{"formula": "Cu2 Ge2 La1 Mg1", "sg": "P-3m1", "xc": "r²SCAN", "density of states within about 0.2 eV of the Fermi level [states/eV per atom]": 0.363, "Drude plasma energy (mean over directions) [eV]": 4.476, "Drude plasma energy (in the basal plane) [eV]": 4.378, "Drude plasma energy (along c) [eV]": 4.665, "resistivity times mean free path, ρλ (mean over directions) [10⁻¹⁶ Ω m²]": 16.10, "resistivity times mean free path, ρλ (in the basal plane) [10⁻¹⁶ Ω m²]": 16.84}
{"formula": "Ba2 Cd1 H6", "sg": "Fm-3m", "xc": "PET-OMAD-S+D3(BJ) (machine-learned potential)", "longitudinal speed of sound in a polycrystal [km/s]": 3.763, "transverse speed of sound in a polycrystal [km/s]": 2.205, "elastic Debye temperature [K]": 304.4}
{"formula": "Hg5Se3Te2", "sg": "Imm2", "xc": "Stillinger-Weber (force field)", "remark": "without LO-TO splitting", "highest zone-center phonon frequency [cm-1]": 210}
{"formula": "C15 TiCr2", "case": "+3% equibiaxial strain in (001)", "xc": "optB86b-vdW", "density of states within about 0.2 eV of the Fermi level [states/eV per atom]": 0.604, "energy relative to the unstrained cell [meV/atom]": 18.31, "mean in-plane stress, positive in tension [GPa]": 7.136}
{"formula": "Be2 K1 Li1 Sb2", "sg": "P-3m1", "xc": "GGA-PBEsol", "formation energy [eV/atom]": -0.2}
{"formula": "Al4 Y1 Zn3", "sg": "P4/mmm", "xc": "r²SCAN", "resistivity from phonons at 300 K (in the basal plane) [μΩ cm]": 9.097, "resistivity from phonons at 300 K (along c) [μΩ cm]": 30.99, "electron-phonon coupling constant λ": 0.247, "electrons' mean free path at 300 K [nm]": 18.93}
{"formula": "Ga5N2Sb3", "sg": "R3m", "xc": "r2SCAN+D3(BJ)", "formation energy [eV/atom]": 0.1}
{"formula": "Ag1 Pd1 Sc1", "sg": "Cmcm", "case": "sheared by +4.5% between the [010] and [100] axes", "xc": "PET-MAD-S 1.6 (machine-learned potential)", "lowest optical phonon at the zone centre (negative if imaginary) [cm⁻¹]": 59.20}